DFT results

HSE06 run on Ta5Nb4Pt, (110) film, about 9 Å thick ({110} on the underlying cubic axes), with Zr for the outermost Nb finished: density of states within about 0.2 eV of the Fermi level = 0.917 states/eV per atom